Computed values

| crystal | space group | case | theory | remark | result |
|---|---|---|---|---|---|
| tetragonal FrRb3Se2 | P-4m2 | - | r2SCAN meta-GGA | - | maximum zone-centre phonon frequency ω_max of the modelled cell 107.1 cm-1 |
| triclinic RbCdIrBr5Cl | P1 | - | HSE06 hybrid DFT | - | maximum zone-centre phonon frequency ω_max of the modelled cell 299.6 cm-1; formation energy referenced to the P312 phases of RbCdIrCl6 and RbCdIrBr6 0.103 meV/atom |
| monoclinic Ga2Te3 | C2/m | - | PET-OMAD-S+D3(BJ) (machine-learned potential) | - | maximum zone-centre phonon frequency ω_max of the modelled cell 246.5 cm-1 |
| monoclinic BaMnSO | P21/m | (010) plane strained biaxially by +2% | DFT (PBEsol) | doubtful: it relaxed to a cell whose proportions differ from the given one's by over 8% | maximum zone-centre phonon frequency ω_max of the modelled cell 625.3 cm-1; highest spin moment of any atom 3.481 μ_B; total energy per atom referenced to zero strain 7.046 meV/atom; mean in-plane normal stress in the tension-positive convention 2.832 GPa |
| monoclinic Rh3P3I4Cl2 | Cm | - | rVV10 | - | maximum zone-centre phonon frequency ω_max of the modelled cell 497.6 cm-1; formation energy referenced to the P3m1 phases of RhPCl2 and RhPI2 -3.242 meV/atom |
| tetragonal CuTi2P3 | P-4m2 | - | PET-OMAD-S (machine-learned potential) | - | maximum zone-centre phonon frequency ω_max of the modelled cell 385.2 cm-1 |
| monoclinic ordered Al0.5Ga0.5 | Cm | - | PET-OMAD-S (machine-learned potential) | - | maximum zone-centre phonon frequency ω_max of the modelled cell 379.4 cm-1 |
| trigonal HfZr2S6 | P-31m | - | r2SCAN+D3(BJ) | - | maximum zone-centre phonon frequency ω_max of the modelled cell 328.8 cm-1 |
| zinc-blende Si0.5Ge0.5 | - | - | DFT (PBEsol) | - | maximum zone-centre phonon frequency ω_max of the modelled cell 406.6 cm-1 |
| monoclinic Zn3SO2 | Pm | - | MACE-MPA-0 (machine-learned potential) | - | maximum zone-centre phonon frequency ω_max of the modelled cell 466.7 cm-1; formation energy referenced to the R3m phases of ZnO and ZnS 84.72 meV/atom |
| monoclinic ordered Hf1.5Zr0.5Sb | C2/m | - | r2SCAN meta-GGA | doubtful: differences from other cells or methods may come from unequal k-meshes, smearings or other settings | maximum zone-centre phonon frequency ω_max of the modelled cell 253.3 cm-1 |
| tetragonal Zr3TiTa4Si4 | I4mm | - | PET-OMat-S (machine-learned potential) | - | maximum zone-centre phonon frequency ω_max of the modelled cell 356.2 cm-1; formation energy referenced to the P4/nmm phases of ZrTaSi and TiTaSi 10.25 meV/atom |